- 4H-carborundum, fluorine substituting for carbon complexed with the silicon vacancy, 4H phase, S = 3/2 center at the Si h site and C k site, net charge +2 e, local symmetry close to Cs: HSE (remark: such values missed their lab check; a state with opposed spins is lower; not HSE06's ground state; not corrected for spin contamination; values under 150 MHz may be the supercell's) ZFS parameter D (spin-spin only) 1444 MHz, spin-spin ZFS parameter abs(ESS) 2 MHz